Computed values

| crystal | system | theory | remark | principal ¹³C hyperfine value (smallest in size) [MHz] | principal ¹³C hyperfine value (middle in size) [MHz] | principal ¹³C hyperfine value (largest in size) [MHz] | core-polarization part of the isotropic ¹³C hyperfine coupling [MHz] |
|---|---|---|---|---|---|---|---|
| 4H-SiC | oxygen-phosphorus pair (O_i–P_Si), 4H polytype, charge 0, spin 1/2, on the hexagonal site of Si, about Cs symmetry, nucleus: C with 4 Si at 1.88 to 1.89 Å, 4.43 Å from the atom with the most spin, mean of 2 alike | hybrid DFT (HSE06) | this charge is never the stable one | 17.5 | 17.6 | 20.3 | -0.43 |